Simulation summary

alpha′-InAg3 (Pm-3m, cubic), r2SCAN structure by r²SCAN + spin-orbit coupling -> product ρλ of resistivity and mean free path (constant mean free path) 9.18 ×10⁻¹⁶ Ω m²
WBe12 (I4/mmm), r2SCAN structure by r2SCAN -> product ρλ of resistivity and mean free path (constant mean free path, along a) 28.7 ×10⁻¹⁶ Ω m², product ρλ of resistivity and mean free path (constant mean free path, along c) 16.8 ×10⁻¹⁶ Ω m², product ρλ of resistivity and mean free path (constant mean free path, from the conductivity's mean over directions) 23.3 ×10⁻¹⁶ Ω m²
Ti5CuSb3 (P63/mcm), r2SCAN structure by r2SCAN -> product ρλ of resistivity and mean free path (constant mean free path, along a) 33.4 ×10⁻¹⁶ Ω m², product ρλ of resistivity and mean free path (constant mean free path, along c) 13.8 ×10⁻¹⁶ Ω m², product ρλ of resistivity and mean free path (constant mean free path, from the conductivity's mean over directions) 22.7 ×10⁻¹⁶ Ω m²
HfCuSi2 (P4/nmm), r2SCAN structure by LAK -> product ρλ of resistivity and mean free path (constant mean free path, along a) 12.8 ×10⁻¹⁶ Ω m², product ρλ of resistivity and mean free path (constant mean free path, along c) 20.4 ×10⁻¹⁶ Ω m², product ρλ of resistivity and mean free path (constant mean free path, from the conductivity's mean over directions) 14.6 ×10⁻¹⁶ Ω m²
La3Ni4Si4 (Immm), r2SCAN structure, axes a < b < c by LAK -> product ρλ of resistivity and mean free path (constant mean free path, along a) 12.6 ×10⁻¹⁶ Ω m², product ρλ of resistivity and mean free path (constant mean free path, along b) 15.0 ×10⁻¹⁶ Ω m², product ρλ of resistivity and mean free path (constant mean free path, along c) 25.1 ×10⁻¹⁶ Ω m², product ρλ of resistivity and mean free path (constant mean free path, from the conductivity's mean over directions) 16.1 ×10⁻¹⁶ Ω m²
PtMo (Pmma, orthorhombic), r2SCAN structure, axes b < a < c by LAK -> product ρλ of resistivity and mean free path (constant mean free path, along a) 9.37 ×10⁻¹⁶ Ω m², product ρλ of resistivity and mean free path (constant mean free path, along b) 7.73 ×10⁻¹⁶ Ω m², product ρλ of resistivity and mean free path (constant mean free path, along c) 22.0 ×10⁻¹⁶ Ω m², product ρλ of resistivity and mean free path (constant mean free path, from the conductivity's mean over directions) 10.7 ×10⁻¹⁶ Ω m²
rock-salt HfC (Fm-3m, cubic), r2SCAN structure by r2SCAN -> product ρλ of resistivity and mean free path (constant mean free path) 27.9 ×10⁻¹⁶ Ω m²
CuNiSb2 (P-3m1, trigonal) by RPBE (remark: not checked against measurements) -> product ρλ of resistivity and mean free path (constant mean free path, along a) 10.4 ×10⁻¹⁶ Ω m², product ρλ of resistivity and mean free path (constant mean free path, along c) 16.6 ×10⁻¹⁶ Ω m², product ρλ of resistivity and mean free path (constant mean free path, averaged over directions) 11.9 ×10⁻¹⁶ Ω m²
Cr2Ti (Fd-3m, cubic) by HSE06 (remark: not checked against measurements; this method has a lower state, which isn't used) -> product ρλ of resistivity and mean free path (constant mean free path) 13.5 ×10⁻¹⁶ Ω m²
CsCu4S3 (P4/mmm), r2SCAN structure by LAK -> product ρλ of resistivity and mean free path (constant mean free path, along a) 21.7 ×10⁻¹⁶ Ω m², product ρλ of resistivity and mean free path (constant mean free path, along c) 231 ×10⁻¹⁶ Ω m², product ρλ of resistivity and mean free path (constant mean free path, from the conductivity's mean over directions) 31.1 ×10⁻¹⁶ Ω m²
TiAl3-type Ga3Nb, r2SCAN structure by r²SCAN + spin-orbit coupling -> product ρλ of resistivity and mean free path (constant mean free path, along a) 62.6 ×10⁻¹⁶ Ω m², product ρλ of resistivity and mean free path (constant mean free path, along c) 51.2 ×10⁻¹⁶ Ω m², product ρλ of resistivity and mean free path (constant mean free path, from the conductivity's mean over directions) 58.3 ×10⁻¹⁶ Ω m²
Ni3Nb (Pmmn, orthorhombic), r2SCAN structure, axes a < c < b by r²SCAN + spin-orbit coupling -> product ρλ of resistivity and mean free path (constant mean free path, along a) 12.1 ×10⁻¹⁶ Ω m², product ρλ of resistivity and mean free path (constant mean free path, along b) 10.6 ×10⁻¹⁶ Ω m², product ρλ of resistivity and mean free path (constant mean free path, along c) 23.4 ×10⁻¹⁶ Ω m², product ρλ of resistivity and mean free path (constant mean free path, from the conductivity's mean over directions) 13.7 ×10⁻¹⁶ Ω m²
PdBa2 (Pnma, orthorhombic), r2SCAN structure, axes b < a < c by PBEsol -> product ρλ of resistivity and mean free path (constant mean free path, along a) 27.2 ×10⁻¹⁶ Ω m², product ρλ of resistivity and mean free path (constant mean free path, along b) 34.1 ×10⁻¹⁶ Ω m², product ρλ of resistivity and mean free path (constant mean free path, along c) 58.0 ×10⁻¹⁶ Ω m², product ρλ of resistivity and mean free path (constant mean free path, from the conductivity's mean over directions) 36.0 ×10⁻¹⁶ Ω m²
RuLu (Pm-3m, cubic) by LAK (remark: not checked against measurements) -> product ρλ of resistivity and mean free path (constant mean free path) 7.31 ×10⁻¹⁶ Ω m²
Lu2Ir3Si5 (Ibam), r2SCAN structure, axes c < a < b by LAK -> product ρλ of resistivity and mean free path (constant mean free path, along a) 34.2 ×10⁻¹⁶ Ω m², product ρλ of resistivity and mean free path (constant mean free path, along b) 30.8 ×10⁻¹⁶ Ω m², product ρλ of resistivity and mean free path (constant mean free path, along c) 24.0 ×10⁻¹⁶ Ω m², product ρλ of resistivity and mean free path (constant mean free path, from the conductivity's mean over directions) 29.0 ×10⁻¹⁶ Ω m²
Be2Zr (P6/mmm, hexagonal) by r²SCAN + spin-orbit coupling (remark: not checked against measurements; the lattice has imaginary phonons at 295 K in one or more functionals) -> product ρλ of resistivity and mean free path (constant mean free path, along a) 12.5 ×10⁻¹⁶ Ω m², product ρλ of resistivity and mean free path (constant mean free path, along c) 6.81 ×10⁻¹⁶ Ω m², product ρλ of resistivity and mean free path (constant mean free path, averaged over directions) 9.77 ×10⁻¹⁶ Ω m²
B2 ScAg (Pm-3m) by LAK (remark: not checked against measurements) -> product ρλ of resistivity and mean free path (constant mean free path) 9.53 ×10⁻¹⁶ Ω m²
B1 LaSb, r2SCAN structure by HSE06 (remark: without dispersion, so weakly bound layers or chains may lie too far apart; its Fermi surface is small, so slight doping could change this greatly) -> product ρλ of resistivity and mean free path (constant mean free path) 201 ×10⁻¹⁶ Ω m²
Mo3Se4 (R-3), r2SCAN structure by r²SCAN + spin-orbit coupling -> product ρλ of resistivity and mean free path (constant mean free path, along a) 82.9 ×10⁻¹⁶ Ω m², product ρλ of resistivity and mean free path (constant mean free path, along c) 121 ×10⁻¹⁶ Ω m², product ρλ of resistivity and mean free path (constant mean free path, from the conductivity's mean over directions) 92.5 ×10⁻¹⁶ Ω m²
PdTiSi (Pnma, orthorhombic), r2SCAN structure, axes b < a < c by PBEsol -> product ρλ of resistivity and mean free path (constant mean free path, along a) 103 ×10⁻¹⁶ Ω m², product ρλ of resistivity and mean free path (constant mean free path, along b) 86.6 ×10⁻¹⁶ Ω m², product ρλ of resistivity and mean free path (constant mean free path, along c) 102 ×10⁻¹⁶ Ω m², product ρλ of resistivity and mean free path (constant mean free path, from the conductivity's mean over directions) 96.6 ×10⁻¹⁶ Ω m²
SnAuCu (I4/mmm, tetragonal), r2SCAN structure by HSE06 -> product ρλ of resistivity and mean free path (constant mean free path, along a) 9.20 ×10⁻¹⁶ Ω m², product ρλ of resistivity and mean free path (constant mean free path, along c) 15.9 ×10⁻¹⁶ Ω m², product ρλ of resistivity and mean free path (constant mean free path, from the conductivity's mean over directions) 10.7 ×10⁻¹⁶ Ω m²
SnNi2Zr2 (P4_2/mnm, tetragonal), r2SCAN structure by r2SCAN -> product ρλ of resistivity and mean free path (constant mean free path, along a) 30.7 ×10⁻¹⁶ Ω m², product ρλ of resistivity and mean free path (constant mean free path, along c) 17.9 ×10⁻¹⁶ Ω m², product ρλ of resistivity and mean free path (constant mean free path, from the conductivity's mean over directions) 24.8 ×10⁻¹⁶ Ω m²
Sr2LiGe3 (Pnnm, orthorhombic), r2SCAN structure, axes c < a < b by r²SCAN + spin-orbit coupling -> product ρλ of resistivity and mean free path (constant mean free path, along a) 81.3 ×10⁻¹⁶ Ω m², product ρλ of resistivity and mean free path (constant mean free path, along b) 1270 ×10⁻¹⁶ Ω m², product ρλ of resistivity and mean free path (constant mean free path, along c) 20.6 ×10⁻¹⁶ Ω m², product ρλ of resistivity and mean free path (constant mean free path, from the conductivity's mean over directions) 48.6 ×10⁻¹⁶ Ω m²
B19 WIr (Pmma) by HSE06 (remark: not checked against measurements) -> product ρλ of resistivity and mean free path (constant mean free path, along a) 7.12 ×10⁻¹⁶ Ω m², product ρλ of resistivity and mean free path (constant mean free path, along b) 6.95 ×10⁻¹⁶ Ω m², product ρλ of resistivity and mean free path (constant mean free path, along c) 9.85 ×10⁻¹⁶ Ω m², product ρλ of resistivity and mean free path (constant mean free path, averaged over directions) 7.77 ×10⁻¹⁶ Ω m²
Cd3Lu (Cmcm, orthorhombic), r2SCAN structure, axes c < a < b by HSE06 -> product ρλ of resistivity and mean free path (constant mean free path, along a) 22.5 ×10⁻¹⁶ Ω m², product ρλ of resistivity and mean free path (constant mean free path, along b) 17.0 ×10⁻¹⁶ Ω m², product ρλ of resistivity and mean free path (constant mean free path, along c) 11.3 ×10⁻¹⁶ Ω m², product ρλ of resistivity and mean free path (constant mean free path, from the conductivity's mean over directions) 15.6 ×10⁻¹⁶ Ω m²
In2Ba (Imma, orthorhombic), r2SCAN structure, axes a < b < c by HSE06 -> product ρλ of resistivity and mean free path (constant mean free path, along a) 47.6 ×10⁻¹⁶ Ω m², product ρλ of resistivity and mean free path (constant mean free path, along b) 90.2 ×10⁻¹⁶ Ω m², product ρλ of resistivity and mean free path (constant mean free path, along c) 76.2 ×10⁻¹⁶ Ω m², product ρλ of resistivity and mean free path (constant mean free path, from the conductivity's mean over directions) 66.3 ×10⁻¹⁶ Ω m²
Be17Ta2 (R-3m, rhombohedral), r2SCAN structure by LAK -> product ρλ of resistivity and mean free path (constant mean free path, along a) 16.4 ×10⁻¹⁶ Ω m², product ρλ of resistivity and mean free path (constant mean free path, along c) 14.4 ×10⁻¹⁶ Ω m², product ρλ of resistivity and mean free path (constant mean free path, from the conductivity's mean over directions) 15.7 ×10⁻¹⁶ Ω m²
Be2Ta (Fd-3m, cubic), r2SCAN structure by PBEsol -> product ρλ of resistivity and mean free path (constant mean free path) 15.9 ×10⁻¹⁶ Ω m²
CaGa2Al2 (I4/mmm), r2SCAN structure by LAK -> product ρλ of resistivity and mean free path (constant mean free path, along a) 15.5 ×10⁻¹⁶ Ω m², product ρλ of resistivity and mean free path (constant mean free path, along c) 32.5 ×10⁻¹⁶ Ω m², product ρλ of resistivity and mean free path (constant mean free path, from the conductivity's mean over directions) 18.7 ×10⁻¹⁶ Ω m²
La2C2Cl (C2/c, monoclinic), r2SCAN structure, axes b < c < a by r2SCAN -> product ρλ of resistivity and mean free path (constant mean free path, from the conductivity's mean over directions) 38.6 ×10⁻¹⁶ Ω m²
AuMg3 (P6_3/mmc, hexagonal), r2SCAN structure by PBEsol -> product ρλ of resistivity and mean free path (constant mean free path, along a) 12.7 ×10⁻¹⁶ Ω m², product ρλ of resistivity and mean free path (constant mean free path, along c) 19.5 ×10⁻¹⁶ Ω m², product ρλ of resistivity and mean free path (constant mean free path, from the conductivity's mean over directions) 14.4 ×10⁻¹⁶ Ω m²
InCd3 (Pm-3m, cubic) by PBEsol (remark: not checked against measurements; the lattice has imaginary phonons at 295 K in one or more functionals) -> product ρλ of resistivity and mean free path (constant mean free path) 8.35 ×10⁻¹⁶ Ω m²